Computed values

[HSE06 on r2SCAN geometries] a-In–Ga–Zn–O with cation ratio In:Ga:Zn = 1:3:2, O atom (bonded to 2 Ga and 1 Zn; 3.55 Å from the defect) at interstitial H (charge +1; as a hydroxyl; nearest metals Ga at 2.3 Å, Zn at 2.4 Å, Zn at 2.5 Å, Zn at 2.7 Å and Ga at 2.9 Å) (remark: such values missed their lab check; a learned potential made the glass; includes a lasting rearrangement of the glass): quadrupole coupling C_Q of ¹⁷O = 5.95 MHz
[r2SCAN meta-GGA] amorphous gallium-zinc oxide (1:2 Ga:Zn), O atom (bonded to 4 Zn; 2.55 Å from the defect) at an O vacancy holding two H (charge 0; as two H on metals; the missing O was bonded to 4 Zn; nearest metals Zn at 1.6 Å, Zn at 1.8 Å, Zn at 2.3 Å, Zn at 2.6 Å and Zn at 3.4 Å) (remark: such values missed their lab check; a learned potential made the glass): quadrupole coupling C_Q of ¹⁷O = -3.11 MHz, field-gradient asymmetry η = 0.83
[HSE06 on r2SCAN geometries] a-In–Ga–Zn–O with cation ratio In:Ga:Zn = 2:1:3, O atom (bonded to 2 Ga and 1 Zn; to 1 Ga and 2 Zn without the defect; 2.25 Å from the defect) at an O vacancy (charge +2; the missing O was bonded to 2 Ga and 2 Zn; nearest metals Ga at 1.9 Å, Zn at 2.4 Å, Ga at 2.4 Å, Zn at 2.5 Å and Zn at 3.6 Å) (remark: such values missed their lab check; a learned potential made the glass; includes a lasting rearrangement of the glass): quadrupole coupling C_Q of ¹⁷O = 5.60 MHz
[r2SCAN meta-GGA] amorphous gallium-zinc oxide (5:1 Ga:Zn), O atom (bonded to 3 Ga; 2.66 Å from the defect) at interstitial H (charge -1; as a hydroxyl; nearest metals Ga at 2.4 Å, Ga at 2.6 Å, Ga at 2.7 Å, Zn at 3.0 Å and Ga at 3.2 Å) (remark: such values missed their lab check; a learned potential made the glass; metals trap two of the electrons): quadrupole coupling C_Q of ¹⁷O = 5.04 MHz, field-gradient asymmetry η = 0.63
[r2SCAN meta-GGA] a-In–Ga–Zn–O with cation ratio In:Ga:Zn = 5:1:6, O atom (bonded to 1 In, 1 Ga and 2 Zn; 2.90 Å from the defect) at interstitial H (charge +1; as a hydroxyl; nearest metals Ga at 2.6 Å, In at 2.7 Å, In at 2.8 Å, In at 2.9 Å and Zn at 3.3 Å) (remark: such values missed their lab check; a learned potential made the glass): quadrupole coupling C_Q of ¹⁷O = -2.72 MHz, field-gradient asymmetry η = 0.53
[r2SCAN with semicore states] amorphous gallium-zinc oxide (2:1 Ga:Zn), O atom (bonded to 3 Ga at 1.83 to 1.96 Å), sample 7, generated by quenching, no defect introduced (remark: such values missed their lab check; a learned potential made the glass): quadrupole coupling C_Q of ¹⁷O = 3.94 MHz
[HSE06 on r2SCAN geometries] amorphous indium-gallium oxide (3:1 In:Ga), O atom (bonded to 3 In; 3.92 Å from the defect) at interstitial H (charge -1; as H on metal; nearest metals In at 1.8 Å, In at 1.9 Å, In at 2.9 Å, In at 3.2 Å and In at 3.3 Å) (remark: such values missed their lab check; a learned potential made the glass; usually not the lowest form at this charge): quadrupole coupling C_Q of ¹⁷O = 5.08 MHz
[HSE06 on r2SCAN geometries] a-In–Ga–Zn–O with cation ratio In:Ga:Zn = 2:1:2, O atom (bonded to 2 In, 1 Ga and 1 Zn; 3.37 Å from the defect) at an O vacancy (charge +2; the missing O was bonded to 3 In and 1 Zn; nearest metals Zn at 2.0 Å, In at 2.2 Å, In at 2.6 Å, Zn at 2.8 Å and In at 3.2 Å) (remark: such values missed their lab check; a learned potential made the glass; the sign means little, as η is near 1): quadrupole coupling C_Q of ¹⁷O = -3.65 MHz